Computed values

Task: estimate the PBEsol + Boltzmann transport result for fluorite CoSi2(110) roughened by a half-monolayer strip of its own atoms between two straight steps (steps about 15.9 Å apart, 120 Å² surface cell) (remark: the same calculation in r2SCAN missed its lab check on pure metals; the bare face reconstructs in this cell).
Answer: 1 − p, with p the Fuchs specularity parameter (0 for specular reflection) 0.453, dρ/d(1/t) per surface in the thick-film limit, averaged over transport directions 7.69 μΩ cm nm, thick-film resistivity increase times thickness per surface for current along [1-10], parallel to the steps 3.11 μΩ cm nm and per-surface coefficient of the 1/thickness term in thick-film resistivity along [001], across the steps 12.42 μΩ cm nm

Task: estimate the PBEsol + spin-orbit coupling + Boltzmann transport result for pristine, atomically flat Ir(110) surface of fcc Ir (125 Å² surface cell) (remark: the same calculation in r2SCAN missed its lab check).
Answer: 1 − p, with p the Fuchs specularity parameter (0 for specular reflection) 0.436, dρ/d(1/t) per surface in the thick-film limit, averaged over transport directions 3.20 μΩ cm nm, thickness-normalised excess resistivity Δρ·d for one surface of a thick film, current in the [1-10] direction 2.36 μΩ cm nm, thickness-normalised excess resistivity Δρ·d for one surface of a thick film, current in the [001] direction 4.05 μΩ cm nm, fraction of drift momentum lost in electron scattering, 1 - p, before relaxation (0 if specular) 0.439 and dρ/d(1/t) per surface in the thick-film limit for specularity parameter p = 0 7.35 μΩ cm nm

Q: What does LAK + Boltzmann transport give for hcp Ru(10-11) with a flat, clean surface (cut with its top layer 1.71 Å above the next, primitive surface cell) (remark: the same calculation in r2SCAN missed its lab check)?
A: The 1 − p, with p the Fuchs specularity parameter (0 for specular reflection) is 0.433, the dρ/d(1/t) per surface in the thick-film limit, averaged over transport directions is 3.89 μΩ cm nm, the thickness-normalised excess resistivity Δρ·d for one surface of a thick film, current in the [1-210] direction is 3.66 μΩ cm nm, the thickness-normalised excess resistivity Δρ·d for one surface of a thick film, current in the [10-1-2] direction is 4.12 μΩ cm nm, the fraction of drift momentum lost in electron scattering, 1 - p, before relaxation (0 if specular) is 0.471 and the dρ/d(1/t) per surface in the thick-film limit for specularity parameter p = 0 is 8.99 μΩ cm nm.

Task: estimate the LAK + Boltzmann transport result for fcc Rh(100) under a thin melt-quenched SiOCH layer (layer of 47 atoms per nm², mean of 2 samples, 116 Å² surface cell) (remark: the same calculation in r2SCAN missed its lab check; a learned potential made the layer).
Answer: 1 − p, with p the Fuchs specularity parameter (0 for specular reflection) 0.788 and dρ/d(1/t) per surface in the thick-film limit 5.20 μΩ cm nm

Q: What does r2SCAN + Boltzmann transport give for bcc W(100) roughened by a half-monolayer strip of its own atoms between two straight steps (steps about 12.7 Å apart, 80 Å² surface cell) (remark: this method missed its lab check; the bare face reconstructs in this cell)?
A: The 1 − p, with p the Fuchs specularity parameter (0 for specular reflection) is 0.770, the dρ/d(1/t) per surface in the thick-film limit, averaged over transport directions is 14.97 μΩ cm nm, the thick-film resistivity increase times thickness per surface for current along [001], parallel to the steps is 14.58 μΩ cm nm and the per-surface coefficient of the 1/thickness term in thick-film resistivity along [010], across the steps is 15.37 μΩ cm nm.

Task: estimate the PBEsol + spin-orbit coupling + Boltzmann transport result for the clean, flat (100) facet of CsCl-structured IrAl with Al termination (primitive surface cell) (remark: the same calculation in r2SCAN missed its lab check on pure metals).
Answer: 1 − p, with p the Fuchs specularity parameter (0 for specular reflection) 0.054, dρ/d(1/t) per surface in the thick-film limit 2.76 μΩ cm nm, fraction of drift momentum lost in electron scattering, 1 - p, before relaxation (0 if specular) 0.106 and dρ/d(1/t) per surface in the thick-film limit for specularity parameter p = 0 50.92 μΩ cm nm

Task: estimate the r2SCAN + Boltzmann transport result for Al-terminated θ-CuAl2(110) with one surface Al vacancy per cell (cut with its top layer 1.35 Å above the next (Al) layer, termination variant 1, 163 Å² surface cell) (remark: this method missed its lab check on pure metals).
Answer: 1 − p, with p the Fuchs specularity parameter (0 for specular reflection) 0.613, dρ/d(1/t) per surface in the thick-film limit, averaged over transport directions 8.03 μΩ cm nm, thickness-normalised excess resistivity Δρ·d for one surface of a thick film, current in the [001] direction 6.69 μΩ cm nm, thickness-normalised excess resistivity Δρ·d for one surface of a thick film, current in the [1-10] direction 9.39 μΩ cm nm, diffuse scattering cross section per defect 37.0 Å² and surface-defect resistivity increase times thickness, referred to the clean surface, per 1 nm⁻² of defects 4.85 μΩ cm nm

Task: estimate the LAK + Boltzmann transport result for PdSi(010) surface (MnP prototype) with one fluorine adatom per simulation cell (137 Å² surface cell) (remark: the same calculation in r2SCAN missed its lab check on pure metals).
Answer: 1 − p, with p the Fuchs specularity parameter (0 for specular reflection) 0.655, dρ/d(1/t) per surface in the thick-film limit, averaged over transport directions 14.83 μΩ cm nm, thickness-normalised excess resistivity Δρ·d for one surface of a thick film, current in the [100] direction 12.07 μΩ cm nm, thickness-normalised excess resistivity Δρ·d for one surface of a thick film, current in the [001] direction 17.58 μΩ cm nm, diffuse scattering cross section per defect 23.0 Å² and surface-defect resistivity increase times thickness, referred to the clean surface, per 1 nm⁻² of defects 5.20 μΩ cm nm